Crystal; Case; Method; Remark; QTAIM charge of the reacting H atom at the transition state [e]; QTAIM charge of the reacting Hf atom at the transition state [e]
amorphous HfO2 surface with an OH density of 6.7 nm⁻²; "reaction [C3H3N2]H* + Hf(NMe2)4 → [C3H3N2]Hf(NMe2)3* + HNMe2 (Hf(NMe2)4 = tetrakis(dimethylamido)hafnium) at a full inhibitor layer of imidazole (bound by imidazole + OH* → C3H3N2* + H2O; 3.3 per nm²), surface cell area 1.19 nm²"; r²SCAN+rVV10; one patch of a glass that a learned potential made; 0.52; 2.45